{"compound": "rubidium lead thallium bromide RbPbTlBr₆", "space_group": "P312", "method": "DFT-PBEsol", "GH [GPa]": 3.20, "isotropic Young's modulus in the Voigt–Reuss–Hill (VRH) scheme [GPa]": 8.67, "elastic constant C11 [GPa]": 20.56, "elastic constant C12 [GPa]": 14.37, "elastic constant C13 [GPa]": 7.65}
{"compound": "yttrium indium tungsten oxide YInW₂O₈", "space_group": "P3̄m1", "method": "PET-MAD-S 1.6 (machine-learned potential)", "GH [GPa]": 12.50, "isotropic Young's modulus in the Voigt–Reuss–Hill (VRH) scheme [GPa]": 33.69, "elastic constant C11 [GPa]": 66.44, "elastic constant C12 [GPa]": 34.55, "elastic constant C13 [GPa]": 22.28, "elastic constant C33 [GPa]": 47.93}
{"compound": "barium calcium arsenide BaCa₂As₂", "space_group": "P3̄m1", "method": "DFT-PBEsol", "GH [GPa]": 21.40, "isotropic Young's modulus in the Voigt–Reuss–Hill (VRH) scheme [GPa]": 54.20, "elastic constant C11 [GPa]": 67.41, "elastic constant C12 [GPa]": 31.10, "elastic constant C13 [GPa]": 26.76}
{"compound": "MgIn₂GeN₄", "space_group": "I4̄", "method": "PET-MAD-S 1.6 (machine-learned potential)", "GH [GPa]": 73.05, "isotropic Young's modulus in the Voigt–Reuss–Hill (VRH) scheme [GPa]": 187.6, "elastic constant C11 [GPa]": 199.9, "elastic constant C12 [GPa]": 119.2, "elastic constant C13 [GPa]": 116.8, "elastic constant C33 [GPa]": 199.5}
{"compound": "magnesium hafnium fluoride MgHfF₆", "space_group": "Fm3̄m", "method": "DFT-PBEsol", "GH [GPa]": 38.27, "isotropic Young's modulus in the Voigt–Reuss–Hill (VRH) scheme [GPa]": 98.80, "elastic constant C11 [GPa]": 192.8, "elastic constant C12 [GPa]": 21.59, "elastic constant C44 [GPa]": 20.80}
{"compound": "RbScGeBr₆", "space_group": "P312", "method": "PET-OMat-S (machine-learned potential)", "GH [GPa]": 4.54, "isotropic Young's modulus in the Voigt–Reuss–Hill (VRH) scheme [GPa]": 12.07, "elastic constant C11 [GPa]": 25.81, "elastic constant C12 [GPa]": 14.47, "elastic constant C13 [GPa]": 7.97, "elastic constant C33 [GPa]": 10.13}
{"compound": "Cd₃HgS₂Te₂", "space_group": "R3m", "method": "DFT-PBEsol", "GH [GPa]": 14.70, "isotropic Young's modulus in the Voigt–Reuss–Hill (VRH) scheme [GPa]": 40.05, "elastic constant C11 [GPa]": 71.86, "elastic constant C12 [GPa]": 37.45, "elastic constant C13 [GPa]": 34.19, "elastic constant C33 [GPa]": 79.42}
{"compound": "tin selenide Sn₂Se₅", "space_group": "C2/m", "method": "PET-MAD-S 1.6 (machine-learned potential)", "GH [GPa]": 7.86, "isotropic Young's modulus in the Voigt–Reuss–Hill (VRH) scheme [GPa]": 19.48, "ν (Hill average)": 0.238, "longitudinal sound velocity vl (polycrystalline) [km/s]": 2.151, "shear sound speed (polycrystalline) [km/s]": 1.261, "elastic Debye temperature θD [K]": 133.5}
{"compound": "intermetallic ZrNbGa₄", "space_group": "F4̄3m", "method": "PET-MAD-S 1.6 (machine-learned potential)", "GH [GPa]": 71.35, "isotropic Young's modulus in the Voigt–Reuss–Hill (VRH) scheme [GPa]": 180.7, "elastic constant C11 [GPa]": 214.3, "elastic constant C12 [GPa]": 86.36, "elastic constant C44 [GPa]": 76.72, "highest Γ-point phonon frequency of the simulation cell [cm^-1]": 322.8}
{"compound": "barium azide", "space_group": "Fddd", "method": "SevenNet-0 (machine-learned potential)", "GH [GPa]": 12.51, "isotropic Young's modulus in the Voigt–Reuss–Hill (VRH) scheme [GPa]": 32.71, "ν (Hill average)": 0.307, "longitudinal sound velocity vl (polycrystalline) [km/s]": 3.957, "shear sound speed (polycrystalline) [km/s]": 2.087, "elastic Debye temperature θD [K]": 263.7}
{"compound": "intermetallic TaV₄", "space_group": "I4/m", "method": "PET-MAD-S 1.6 (machine-learned potential)", "GH [GPa]": 27.98, "isotropic Young's modulus in the Voigt–Reuss–Hill (VRH) scheme [GPa]": 78.88, "elastic constant C11 [GPa]": 189.0, "elastic constant C12 [GPa]": 133.7, "elastic constant C13 [GPa]": 111.8, "elastic constant C33 [GPa]": 218.2}
{"compound": "Cd₂MgSeTe₂", "space_group": "P3m1", "method": "PET-OMAD-S (machine-learned potential)", "GH [GPa]": 12.87, "isotropic Young's modulus in the Voigt–Reuss–Hill (VRH) scheme [GPa]": 34.97, "elastic constant C11 [GPa]": 62.73, "elastic constant C12 [GPa]": 32.34, "elastic constant C13 [GPa]": 29.22, "elastic constant C33 [GPa]": 65.27}
{"compound": "cesium sodium potassium iodide CsNaK₄I₆", "space_group": "C2/m", "method": "PET-OMAD-S+D3(BJ) (machine-learned potential)", "GH [GPa]": 6.47, "isotropic Young's modulus in the Voigt–Reuss–Hill (VRH) scheme [GPa]": 16.81, "highest Γ-point phonon frequency of the simulation cell [cm^-1]": 141.2, "mixing energy relative to NaK₂I₃ and CsK₂I₃ in the P3̄m1 structure [meV atom⁻¹]": 11.98, "ν (Hill average)": 0.299, "longitudinal sound velocity vl (polycrystalline) [km/s]": 2.462}
{"compound": "BaMgYWO₆", "space_group": "Cm", "method": "MACE-MPA-0 (machine-learned potential)", "GH [GPa]": 50.32, "isotropic Young's modulus in the Voigt–Reuss–Hill (VRH) scheme [GPa]": 132.5, "ν (Hill average)": 0.317, "longitudinal sound velocity vl (polycrystalline) [km/s]": 5.460, "shear sound speed (polycrystalline) [km/s]": 2.827, "elastic Debye temperature θD [K]": 391.0}
{"compound": "MgScZr2", "space_group": "Pmm2", "method": "SevenNet-l3i5 (machine-learned potential)", "GH [GPa]": 17.91, "isotropic Young's modulus in the Voigt–Reuss–Hill (VRH) scheme [GPa]": 48.41, "ν (Hill average)": 0.352, "longitudinal sound velocity vl (polycrystalline) [km/s]": 4.179, "shear sound speed (polycrystalline) [km/s]": 1.999, "elastic Debye temperature θD [K]": 234.3}
{"compound": "calcium magnesium telluride CaMg₃Te₄", "space_group": "Pm3̄m", "method": "DFT (LDA)", "GH [GPa]": 31.89, "isotropic Young's modulus in the Voigt–Reuss–Hill (VRH) scheme [GPa]": 78.98, "highest Γ-point phonon frequency of the simulation cell [cm^-1]": 225.7, "ν (Hill average)": 0.238, "longitudinal sound velocity vl (polycrystalline) [km/s]": 4.355, "shear sound speed (polycrystalline) [km/s]": 2.553}
{"compound": "indium gallium vanadium oxide InGaV₂O₈", "space_group": "C2/m", "method": "PET-OMAD-S (machine-learned potential)", "GH [GPa]": 48.81, "isotropic Young's modulus in the Voigt–Reuss–Hill (VRH) scheme [GPa]": 123.8, "highest Γ-point phonon frequency of the simulation cell [cm^-1]": 933.1, "mixing energy relative to InVO₄ and GaVO₄ in the Cmcm structure [meV atom⁻¹]": 0.852, "ν (Hill average)": 0.268, "longitudinal sound velocity vl (polycrystalline) [km/s]": 5.803}
{"compound": "Sr₂SnTe₃Se", "space_group": "Ama2", "method": "DFT-PBEsol", "GH [GPa]": 14.41, "isotropic Young's modulus in the Voigt–Reuss–Hill (VRH) scheme [GPa]": 36.96, "ν (Hill average)": 0.283, "longitudinal sound velocity vl (polycrystalline) [km/s]": 3.021, "shear sound speed (polycrystalline) [km/s]": 1.663}
{"compound": "silver zinc oxide Ag₂ZnO₂", "space_group": "Ibam", "method": "SevenNet-0 (machine-learned potential)", "GH [GPa]": 10.21, "isotropic Young's modulus in the Voigt–Reuss–Hill (VRH) scheme [GPa]": 27.29, "ν (Hill average)": 0.337, "longitudinal sound velocity vl (polycrystalline) [km/s]": 2.755, "shear sound speed (polycrystalline) [km/s]": 1.367, "elastic Debye temperature θD [K]": 171.1}
{"compound": "AlGa5N6", "space_group": "R3", "method": "GFN1-xTB (tight binding)", "GH [GPa]": 51.97, "isotropic Young's modulus in the Voigt–Reuss–Hill (VRH) scheme [GPa]": 132.4, "elastic constant C11 [GPa]": 174.4, "elastic constant C12 [GPa]": 64.80, "elastic constant C13 [GPa]": 50.28, "elastic constant C33 [GPa]": 198.7}
{"compound": "SrAlGaPo4", "space_group": "I222", "method": "PET-MAD-S 1.6 (machine-learned potential)", "GH [GPa]": 13.55, "isotropic Young's modulus in the Voigt–Reuss–Hill (VRH) scheme [GPa]": 34.47, "highest Γ-point phonon frequency of the simulation cell [cm^-1]": 299.6, "mixing energy relative to SrAl₂Po₄ and SrGa₂Po₄ in the I422 structure [meV atom⁻¹]": 1.504, "ν (Hill average)": 0.272, "longitudinal sound velocity vl (polycrystalline) [km/s]": 2.535}
{"compound": "Cs₂GeF₄Br₂", "space_group": "I4/mmm", "method": "HSE12s", "GH [GPa]": 4.20, "isotropic Young's modulus in the Voigt–Reuss–Hill (VRH) scheme [GPa]": 11.30, "elastic constant C11 [GPa]": 26.57, "elastic constant C12 [GPa]": 7.67, "elastic constant C13 [GPa]": 7.55, "elastic constant C33 [GPa]": 15.07}
{"compound": "nickel copper germanide NiCuGe", "space_group": "Amm2", "method": "SevenNet-l3i5 (machine-learned potential)", "GH [GPa]": 36.24, "isotropic Young's modulus in the Voigt–Reuss–Hill (VRH) scheme [GPa]": 98.05, "ν (Hill average)": 0.353, "longitudinal sound velocity vl (polycrystalline) [km/s]": 4.595, "shear sound speed (polycrystalline) [km/s]": 2.192, "elastic Debye temperature θD [K]": 302.4}
{"compound": "YZrB4", "space_group": "P6/mmm", "method": "PET-OMat-S (machine-learned potential)", "GH [GPa]": 189.2, "isotropic Young's modulus in the Voigt–Reuss–Hill (VRH) scheme [GPa]": 425.7, "elastic constant C11 [GPa]": 442.7, "elastic constant C12 [GPa]": 34.90, "elastic constant C13 [GPa]": 95.06, "elastic constant C33 [GPa]": 367.7}